Computed values

We ran optB88-vdW//r2SCAN+rVV10 on the reaction [C2H3O2]* + Ru(EtCp)(NC4H4) → EtCp* + [C2H3O2]Ru(NC4H4)* (Ru(EtCp)(NC4H4) = (ethylcyclopentadienyl)(pyrrolyl)ruthenium) at a full inhibitor layer of acetic acid (bound by AcOH → C2H3O2* + ½ H2; 5.6 per nm²) on pristine TiN(100) (1.78 nm² cell) (remark: not checked against measurements; from a constrained structure, not a true saddle) and found that its ETS − E(separated reactants) is 4.49 eV.

We ran transition-state theory on r2SCAN+rVV10 on HfCl4 adsorbed on a full inhibitor layer of butanethiol (bound by BuSH + OH* → C4H9S* + H2O; 3.8 per nm²), less one molecule per cell, on disordered RuO2 layer on Ru(0001), with 3.8 OH per nm² (a model of ruthenium's native oxide) (1.57 nm² cell, gas at 10 Pa) (remark: not checked against measurements; its electronic state is in doubt; one patch of a glass that a learned potential made; the reference layer relaxed to a lower form; with estimated vibrations) and found that its log10 θeq of the intact molecule at 250 °C, neglecting reactions is 0.0.